{"formula": "MgPdGa", "sg": "P-6m2", "case": "neutral Ga(Pd) center, 36-atom host supercell", "xc": "rev-vdW-DF2", "mean density of states in a window of roughly ±0.4 eV centred on EF [states/eV per atom]": 0.317}
{"formula": "YNi3Si2", "sg": "P63/mmc", "case": "La substituting for Y, 25% La", "xc": "HSE06 hybrid DFT", "mean density of states in a window of roughly ±0.4 eV centred on EF [states/eV per atom]": 0.406}
{"formula": "Co4GaAl3", "sg": "Pmmm", "xc": "HSE06 hybrid DFT", "mean density of states in a window of roughly ±0.4 eV centred on EF [states/eV per atom]": 0.261}
{"formula": "Ta4Fe15NiRh4", "sg": "R3m", "xc": "DFT-LDA", "mean density of states in a window of roughly ±0.4 eV centred on EF [states/eV per atom]": 1.142, "spin polarization near EF [%]": 0.10, "largest atomic spin magnetic moment [Bohr magnetons]": 1.687}
{"formula": "Ti2Ir2Co2ZnAl", "sg": "P-4m2", "case": "neutral Ir(Ti) center (site 2 of 2), 32-atom host supercell", "xc": "DFT (PBEsol)", "mean density of states in a window of roughly ±0.4 eV centred on EF [states/eV per atom]": 0.524, "spin polarization near EF [%]": 24.47, "net spin magnetic moment per cell [Bohr magnetons]": 5.037, "largest atomic spin magnetic moment [Bohr magnetons]": 0.826}
{"formula": "RhZn15", "sg": "P312", "case": "neutral Zn vacancy (site 2 of 5), 48-atom cell", "xc": "DFT (PBEsol)", "mean density of states in a window of roughly ±0.4 eV centred on EF [states/eV per atom]": 0.263}
{"formula": "BaIrSnGe", "sg": "P4/nmm", "case": "Pt substituting for Ir, 1 in 8", "xc": "DFT-LDA", "mean density of states in a window of roughly ±0.4 eV centred on EF [states/eV per atom]": 0.494}
{"formula": "Mn2PdN", "sg": "C2/m", "case": "P(N) center, 1/8 substitution", "xc": "r2SCAN meta-GGA", "mean density of states in a window of roughly ±0.4 eV centred on EF [states/eV per atom]": 0.410, "spin polarization near EF [%]": 6.85, "net spin magnetic moment per cell [Bohr magnetons]": 0.705, "largest atomic spin magnetic moment [Bohr magnetons]": 3.684}
{"formula": "Ti2Ni", "sg": "Fd-3m", "case": "Pt(Ni) center, 1/8 substitution", "xc": "r²SCAN+rVV10", "mean density of states in a window of roughly ±0.4 eV centred on EF [states/eV per atom]": 1.165}
{"formula": "ZrVSe4", "sg": "P21", "xc": "HSE06 hybrid DFT", "mean density of states in a window of roughly ±0.4 eV centred on EF [states/eV per atom]": 0.147, "spin polarization near EF [%]": 62.97, "largest atomic spin magnetic moment [Bohr magnetons]": 1.680}
{"formula": "Y2CoNi3As4", "sg": "C222", "case": "Cu(Ni) center (5-fold site), 1/9 substitution", "xc": "DFT (PBEsol)", "remark": "doubtful: it relaxed to a cell whose proportions differ from the given one's by over 8%", "mean density of states in a window of roughly ±0.4 eV centred on EF [states/eV per atom]": 0.523, "spin polarization near EF [%]": -13.82, "net spin magnetic moment per cell [Bohr magnetons]": 1.978, "largest atomic spin magnetic moment [Bohr magnetons]": 0.570}
{"formula": "Y6As2PS3", "sg": "P-1", "case": "neutral Y vacancy (next to 3 As and 3 S), 36-atom cell", "xc": "DFT (PBEsol)", "mean density of states in a window of roughly ±0.4 eV centred on EF [states/eV per atom]": 0.255}
{"formula": "TaIrSi", "sg": "Pnma", "case": "neutral C interstitial, 24-atom cell", "xc": "r²SCAN+SOC", "mean density of states in a window of roughly ±0.4 eV centred on EF [states/eV per atom]": 0.314}
{"formula": "ordered YPt2Ge0.5Si1.5", "sg": "P-4m2", "case": "neutral Y(Pt) center (site 1 of 3), 30-atom host supercell", "xc": "LAK", "mean density of states in a window of roughly ±0.4 eV centred on EF [states/eV per atom]": 0.357}
{"formula": "Sr3Zn3Al", "sg": "P-1", "case": "neutral V(Sr) center (15-fold site), 28-atom host supercell", "xc": "r2SCAN meta-GGA", "mean density of states in a window of roughly ±0.4 eV centred on EF [states/eV per atom]": 0.631}
{"formula": "Mg3Y3CuGe2", "sg": "P-62m", "case": "neutral H(i) center, 27-atom host supercell", "xc": "HSE06 hybrid DFT", "mean density of states in a window of roughly ±0.4 eV centred on EF [states/eV per atom]": 0.311}
{"formula": "Sc3Ru2Pt", "sg": "P-3m1", "case": "Ni substituting for Pt, 1 in 6", "xc": "HSE06 hybrid DFT", "mean density of states in a window of roughly ±0.4 eV centred on EF [states/eV per atom]": 0.335}
{"formula": "D019 Ti3In", "case": "Nb(In) center, 1/6 substitution", "xc": "vdW-DF", "mean density of states in a window of roughly ±0.4 eV centred on EF [states/eV per atom]": 1.279}
{"formula": "Ba4La3YTe8", "sg": "R-3m", "xc": "r²SCAN+D3(BJ)+SOC", "mean density of states in a window of roughly ±0.4 eV centred on EF [states/eV per atom]": 0.528}
{"formula": "Zr3AlCN", "sg": "P-3m1", "xc": "DFT-LDA", "mean density of states in a window of roughly ±0.4 eV centred on EF [states/eV per atom]": 0.381}
{"formula": "Pd3CuGa2", "sg": "Ibam", "xc": "DFT (PBEsol)", "mean density of states in a window of roughly ±0.4 eV centred on EF [states/eV per atom]": 0.262, "arithmetic mean of the Voigt and Reuss shear moduli [GPa]": 29.05, "Young's modulus (Voigt–Reuss–Hill average) [GPa]": 82.25, "VRH Poisson's ratio": 0.415, "vL (polycrystal) [km/s]": 4.463, "polycrystalline shear wave velocity [km/s]": 1.698}
{"formula": "Sc2AgGa", "sg": "P4/mmm", "case": "Zn substituting for Ga, 1 in 8", "xc": "r2SCAN meta-GGA", "mean density of states in a window of roughly ±0.4 eV centred on EF [states/eV per atom]": 0.687}
{"formula": "VMnNi14", "sg": "P4/mmm", "xc": "r²SCAN+rVV10", "remark": "doubtful", "mean density of states in a window of roughly ±0.4 eV centred on EF [states/eV per atom]": 1.013, "spin polarization near EF [%]": -58.56, "largest atomic spin magnetic moment [Bohr magnetons]": 3.652}
{"formula": "NbW2S5Te", "sg": "Cm", "case": "As(S) center (site 2 of 5), 20% As-doped", "xc": "HSEsol", "mean density of states in a window of roughly ±0.4 eV centred on EF [states/eV per atom]": 0.348}
{"formula": "Ba3Sn8Bi", "sg": "P3m1", "xc": "r²SCAN+SOC", "mean density of states in a window of roughly ±0.4 eV centred on EF [states/eV per atom]": 0.405}
{"formula": "hafnium tritelluride", "sg": "P21/m", "case": "substitutional vanadium on the Hf site, 1/8 substitution", "xc": "rVV10", "mean density of states in a window of roughly ±0.4 eV centred on EF [states/eV per atom]": 0.364, "spin polarization near EF [%]": 8.36, "largest atomic spin magnetic moment [Bohr magnetons]": 0.821}
{"formula": "Ti12RuSi23", "sg": "P2", "xc": "r²SCAN+D3(BJ)-ATM", "mean density of states in a window of roughly ±0.4 eV centred on EF [states/eV per atom]": 0.390}
{"formula": "Zr3CuAl3Si2", "sg": "P31m", "xc": "HSE06 hybrid DFT", "mean density of states in a window of roughly ±0.4 eV centred on EF [states/eV per atom]": 0.268}
{"formula": "RhCu2Al3", "sg": "P4/mmm", "case": "Si(Al) center (next to 6 Al, 4 Cu and 4 Rh), 1/12 substitution", "xc": "DFT (PBEsol)", "mean density of states in a window of roughly ±0.4 eV centred on EF [states/eV per atom]": 0.334}
{"formula": "YZrZn6", "sg": "P-6m2", "xc": "r²SCAN-L", "mean density of states in a window of roughly ±0.4 eV centred on EF [states/eV per atom]": 0.447}
{"formula": "HfNb5Pd4Al6", "sg": "Amm2", "xc": "r2SCAN meta-GGA", "mean density of states in a window of roughly ±0.4 eV centred on EF [states/eV per atom]": 0.534, "ΔH_mix relative to Hf3Pd2Al3 (P-62m) and Nb3Pd2Al3 (P-62m) [meV/atom]": 5.587}
{"formula": "ditantalum silicide", "sg": "Pnma", "xc": "HISS", "mean density of states in a window of roughly ±0.4 eV centred on EF [states/eV per atom]": 0.262}